Simulation summary

bare GaAs(110), intact adsorbed SiMe3(NHSiMe3), coverage 0.74 per nm²; r2SCAN on r2SCAN+rVV10 geometries; adsorbate-induced vacuum level shift relative to the adsorbate-free surface: -0.99 eV
Cu2Al3 in P-3m1, randomly placed Al atoms on Cu sites, 6.0 per 100 lattice sites, or 15% of the Cu sites; GGA-PBEsol (remark: a cell changed shape, which a film might not allow; it may no longer have this structure); typical Cu–Cu NN distance: 2.66 angstrom; typical interatomic distance from copper to the closest aluminum atom: 2.44 angstrom; typical Al–Al NN distance: 2.72 angstrom
hafnium impurity at the CSL Σ5 (210)[001] symmetric tilt boundary in fcc copper, Cu substitutional site, 1.7 Å off the boundary plane, 1 solute/0.86 nm²; r²SCAN (remark: this method missed its lab check); solute segregation energy, referenced to a substitutional site in bulk Cu (negative values favour segregation): -0.93 eV
orthorhombic (Pca2_1) HfO2(001) ferroelectric capacitor with W(110) electrodes at zero bias, 8 cation planes thick, bcc W strained to fit the film, abrupt single-domain model, polarization counted from cubic fluorite, with 1 O removed for each outermost cation at its top interface, polarized toward the top interface; PBEsol on r2SCAN+rVV10 geometries (remark: not checked against measurements); change in the top electron barrier on going from the stoichiometric to the off-stoichiometric interface: -1.47 eV
pristine NiAl(110), ordered monolayer of the phosphonic acid C4H11O3P (R-PO(OH)2 → RPO3* + H2, R = butyl), packing density 4.33 molecules/nm², 1 per supercell; BEEF-vdW on rev-vdW-DF2 geometries (remark: this kind of calculation missed its lab check; such changes were mostly too negative); work function shift relative to the uncoated surface: -1.99 eV
Hf0.5Zr0.5O2:Sc (Pca2₁, 12.5% cation-site substitution, 3.12% of O sites vacant for charge balance), (111) film with εxx = εyy = +2% in the film plane, one Hf14Zr14Sc4O62 SQS supercell, homogeneous reversal via space group Pbcm, O atoms traversing the cation planes; r2SCAN+rVV10 (remark: the polar phase is strongly distorted); anion switching displacement relative to the cations (mean): 0.880 angstrom; path-averaged effective charge of an anion: -2.01 e
monoclinic zirconium dioxide in P21/c, defect pair of zirconium-site germanium and zirconium-site tantalum, charge 0, spin 1/2, about C1 symmetry, nucleus: O with 3 Zr at 2.09 to 2.18 Å, 2.54 Å from the atom with the most spin; PBEsol on HSE06 geometries (remark: this charge is never the stable one); isotropic hyperfine parameter a for ¹⁷O: -30.9 MHz; ¹⁷O anisotropic HFCC A_aniso (A∥ = A_iso + 2A_aniso): -5.24 MHz; ¹⁷O quadrupole coupling constant: -1.35 MHz; ∫(ρ↑ − ρ↓) dV over the atom's Voronoi cell: 0.047 electrons
bixbyite indium(III) oxide in Ia-3, indium-site bismuth, In site with C2 symmetry, charge state +2, free-carrier scattering neglected, defect concentration 1 × 10²⁰ cm⁻³, at 300 K, within the RTA; r2SCAN + T-matrix and Boltzmann transport (remark: this method missed its lab check on dopants that give free carriers; the defect's scattering is probably a little low); frequency at which the cumulative κL reaches 50% of its total: 1.5 THz; phonon mean free path at 50% cumulative thermal conductivity: 130 nm
a-GaZnO (Ga:Zn = 1:2), Zn atom (bonded to 4 O; 3.96 Å from the defect) at an O vacancy holding one H (charge -1; as H on metal; the missing O was bonded to 3 Ga; nearest metals Ga at 1.5 Å, Ga at 1.9 Å, Ga at 2.0 Å, Zn at 2.5 Å and Zn at 3.4 Å); HSE06 on r2SCAN geometries (remark: such values missed their lab check; a learned potential made the glass; it may ionize in a larger cell; metals trap two of the electrons, and in HSE06 such forms are almost never as stable as charge +1); QCC C_Q for Zn-67: -25.0 MHz
single Fe adatom on Cl-terminated Si(111) (one Cl per surface Si atom); rev-vdW-DF2 (remark: the same calculation in r2SCAN+rVV10 missed its lab check on metal adatoms; the adatom is metastable, as it's lower once it enters or rearranges the surface); adsorption energy relative to the free atom (negative = bound): -2.972 eV
HfF4 (amorphous), ligand transfer F* + BBr3 → Br* + BFBr2, which hands Br to a top Hf atom (originally bonded to 6 F), 1.39 nm² supercell; r2SCAN+rVV10 (remark: not checked against measurements; one site of one small amorphous model); ΔE_min of the bound states found relative to the separated reactants: -0.99 eV; ΔE_rxn from the most strongly bound state found to the separated products: 0.52 eV
amorphous-phase Ru50Ta50, melt-and-quench method; r2SCAN on PBEsol geometries (remark: a learned potential made the glass); DOS at EF: 0.70 states/(eV atom)